First-principles data

alpha-quartz SiO2 in P3_221, complex of an aluminum substitutional on silicon and a vacancy on the oxygen sublattice, charge state +1 | r2SCAN | Bader effective charge of an individual Si atom at a distance of 3.3 Å from the defect center 3.23 e | Bader effective charge of an individual O atom at a distance of 3.6 Å from the defect center -1.61 e | Bader effective charge of an individual Si atom at a distance of 3.8 Å from the defect center 3.23 e | Bader effective charge of an individual O atom at a distance of 4.1 Å from the defect center -1.66 e | Bader effective charge of an individual Si atom at a distance of 4.2 Å from the defect center 3.22 e | Bader effective charge of an individual O atom at a distance of 4.8 Å from the defect center -1.61 e